Compound, Symmetry, Case, Functional, Remark, Result
Pt5SSe8Te, P3m1, biaxially strained by +1.5% in the (0001) plane, r2SCAN+D3(BJ), -, volume 20.9 Å³/atom
WAu7, I4/mmm, -, r2SCAN meta-GGA, -, density of states within about 0.2 eV of the Fermi level 0.541 states/eV per atom
Ga2Al2B3N7, R3m, -, r2SCAN meta-GGA, -, hole mass (harmonic mean over directions) 0.687 m_e
NbTaGe, P4/nmm, -, rSCAN, -, density of states within about 0.2 eV of the Fermi level 0.491 states/eV per atom
Cs2Ca2PAs, P4mm, at the lattice parameters of Cs2Sr2PAs, MACE-MPA-0 (machine-learned potential), -, shear modulus (Hill average) 6.72 GPa; Young's modulus (Hill average) 16.87 GPa; elastic constant C11 31.81 GPa; elastic constant C12 0.46 GPa; elastic constant C13 9.76 GPa; elastic constant C33 10.34 GPa
RuPtAl2, P4/mmm, -, DFT (PBEsol), -, volume 13.5 Å³/atom
Mn3Ni7, C2/m, -, r2SCAN meta-GGA, not the ground state, density of states within about 0.2 eV of the Fermi level 0.494 states/eV per atom; spin polarisation near the Fermi level -34.66 %; largest spin moment on one atom 3.663 μB
TiMoCo3Pt3, P-4m2, "(001) biaxial strain, ε_∥ = -2.25%, ε_⊥ = 0", r2SCAN meta-GGA, -, net magnetic moment 0.46 μB/atom
C7H11NO5, P-1, +2% uniaxial strain parallel to [010], r2SCAN+D3(BJ), -, "energy relative to the unstrained cell 0.130 meV/atom; uniaxial stress, positive in tension 0.252 GPa"
Hf2SnSSe5, P3m1, -, DFT-LDA, doubtful: it includes the strain energy of another functional's geometry, formation energy -1.04 eV/atom
C14H4Te12, P21, -, PET-OMat-S+D3(BJ) (machine-learned potential), without LO-TO splitting, highest zone-center phonon frequency 3075 cm-1
Sc4AsP3S8Se8, C2, -, r2SCAN meta-GGA, -, volume 25.4 Å³/atom